[PET-MAD-S 1.6 (machine-learned potential)] Na4ZrCO6 (space group C2), (100) surface, 9.3 Å film: specific surface energy = 0.57 J m-2
[r2SCAN] RuIr (space group P4/mmm), (110) surface, 5.7 Å film (remark: doubtful: it includes the strain energy of another functional's geometry): specific surface energy = 3.37 J m-2
[PET-OMat-S (machine-learned potential)] NiMn (space group R-3m), (10-10) surface, 3.5 Å film: specific surface energy = 2.36 J m-2
[PBEsol] full-Heusler Co₂FeAl (110) surface, film 4.0 angstroms in thickness: specific surface energy = 2.56 J m-2
[MACE-MPA-0 (machine-learned potential)] KHgSb (112̄0) surface (space group P6₃/mmc, hexagonal), film 7.2 angstroms in thickness: specific surface energy = 0.32 J m-2
[PBE] TaW₂ (001) surface (space group Fmmm, orthorhombic), film 20.2 angstroms in thickness (remark: doubtful: it includes the strain energy of another functional's geometry): specific surface energy = 3.16 J m-2
[MACE-MPA-0 (machine-learned potential)] Na₂O (111) surface (space group Fm3̄m, cubic), film 19.2 angstroms in thickness: specific surface energy = 0.30 J m-2
[PBEsol] Heusler MnNi₂Sn (110) surface (space group Fm3̄m, cubic), film 6.3 angstroms in thickness: specific surface energy = 1.51 J m-2
[r2SCAN] In3GaSb4 (space group Cm), (010) surface, 9.3 Å film (remark: doubtful: it includes the strain energy of another functional's geometry): specific surface energy = 0.44 J m-2
[PET-OMat-S+D3(BJ) (machine-learned potential)] CaBe2As2 (space group P-3m1), (11-20) surface, 7.6 Å film: specific surface energy = 0.98 J m-2
[r2SCAN] CsCl-type LiHg (110) surface (space group Pm3̄m, cubic), film 6.9 angstroms in thickness: specific surface energy = 0.57 J m-2
[PBEsol] NiVTe₄ (010) surface (space group P2₁/m, monoclinic), film 3.6 angstroms in thickness: specific surface energy = 0.44 J m-2
[SevenNet-0 (machine-learned potential)] CoPtAl₂ (010) surface (space group Pmc2₁, orthorhombic), film 5.2 angstroms in thickness: specific surface energy = 1.41 J m-2
[LDA] Cd5STe4 (space group R3m), (11-20) surface, 8.9 Å film: specific surface energy = 0.32 J m-2
[MACE-MPA-0 (machine-learned potential)] Li₂SbNbO₆ (112̄0) surface (space group R3̄, rhombohedral), film 7.8 angstroms in thickness: specific surface energy = 1.05 J m-2
[CHGNet 0.3.0 (machine-learned potential)] MnP-type RhGe (001) surface, film 12.9 angstroms in thickness: specific surface energy = 0.79 J m-2
[PET-OMat-S (machine-learned potential)] K2PtCl6-type Rb₂TiCl₆ (111) surface, film 5.7 angstroms in thickness: specific surface energy = 0.05 J m-2
[PBE] TiNbAlC (112̄0) surface (space group P6₃mc, hexagonal), film 7.7 angstroms in thickness: specific surface energy = 2.55 J m-2
[PBEsol] TiNbO₄ (100) surface (space group Cmmm, orthorhombic), film 13.2 angstroms in thickness: specific surface energy = 0.73 J m-2
[BLYP] rutile VO₂ (100) surface, film 11.4 angstroms in thickness (remark: doubtful: it includes the strain energy of another functional's geometry): specific surface energy = 0.29 J m-2
[r²SCAN+D3(BJ)-ATM] Cd₅MgS₅Se (101̄0) surface (space group P31m, trigonal), film 18.6 angstroms in thickness (remark: doubtful: it includes the strain energy of another functional's geometry): specific surface energy = 0.52 J m-2
[LDA] YTaO₄ (100) surface (space group P2₁, monoclinic), film 15.3 angstroms in thickness (remark: doubtful: it includes the strain energy of another functional's geometry): specific surface energy = 1.44 J m-2
[MACE-MPA-0 (machine-learned potential)] Ag2In (space group R3m), (11-20) surface, 4.5 Å film: specific surface energy = 0.58 J m-2
[r2SCAN] Sc₂InN₃ (101̄0) surface (space group P3̄m1, trigonal), film 5.6 angstroms in thickness (remark: doubtful: it includes the strain energy of another functional's geometry): specific surface energy = 2.99 J m-2